{"formula": "glassy CaMgSi2O6", "case": "reaction Mg-O + NH3 → Mg-NH2 + H-O of one molecule with one Mg-O bond, at one 1.99 Å bond picked as typical, with the attacked Mg bonded to 5 O, and the leaving O to 1 Si, 1 Mg and 1 Ca at angles of 101° and 114° to the bond", "xc": "rev-vdW-DF2 on r2SCAN+rVV10 geometries", "remark": "the same calculation in r2SCAN+rVV10 missed its lab check on reaction energies; a learned potential made the glass; other bonds change too; the search is unsure in glasses with a metal; the product is barely a minimum", "energy change on reaction, starting from the free gas and the gas-free glass (negative when favoured) [eV]": 2.01}